At the r2SCAN+rVV10//rev-vdW-DF2 level, *NH$_{3}$ → *NH$_{2}$ + *H on CH*-precovered Ru(0001), 9.8 CH* nm⁻² (1.02 nm² cell) (remark: the same calculation in rev-vdW-DF2 missed its lab check on clean surfaces' barriers; the barrier may be too high, as the path starts above the reactants' lowest state) shows an activation barrier from the adsorbed reactant of 1.28 eV, a reverse activation barrier from the separately adsorbed products of 1.41 eV and an energy of the transition state less that on the clean surface, both relative to the gas of 0.17 eV.
At the optB88-vdW//rev-vdW-DF2 level, the reaction SiH3OC(CH3)(CHC(CH3)(O))* → SiH2OC(CH3)(CHC(CH3)(O))* + H* on Rh(111) (remark: the same calculation in rev-vdW-DF2 missed its lab check; a lower, chelated state may have been missed; the path may rise further; the barrier may be far too high, as the path may not begin at the reactant's lowest pose; it probably has a faster way to split; only an estimate, as no saddle converged; a reactant or product has no intact minimum; further bonds break past the saddle) shows an activation barrier from the adsorbed reactant of 0.91 eV.